* quadruple perovskite TmCu3Fe4O12: r²SCAN+U distance to the next valence band of its spin 0.00 eV
* NaGaPaCl6 in P-31c: r²SCAN+rVV10 distance to the next valence band of its spin 0.00 eV, distance to the valence top of the other spin 1.59 eV
* Tl3BiNp2O9 in P-3m1: r2SCAN distance to the next valence band of its spin 0.14 eV
* Y5Tc2O12 in C2/m: r2SCAN distance to the next valence band of its spin 0.05 eV
* SnNbI6 in C2/m: r²SCAN+rVV10 distance to the next valence band of its spin 0.00 eV
* K2CuCdF6 in P4/mmm: r2SCAN distance to the next valence band of its spin 1.42 eV
* Li2NpO3 in Cmmm: r2SCAN distance to the next valence band of its spin 0.00 eV
* Li2NpBr6 in P-31c: r²SCAN+rVV10 distance to the next valence band of its spin 0.00 eV
* La3FeGaS7 in P63: r2SCAN distance to the next valence band of its spin 0.84 eV
* Sr2CuRuO6 in Cm: r2SCAN distance to the next valence band of its spin 0.05 eV
* Ag2GeO4 in Fddd: r2SCAN distance to the next valence band of its spin 0.00 eV
* Tl3Ni2CoF9 in P-3m1: r²SCAN+U distance to the next valence band of its spin 0.00 eV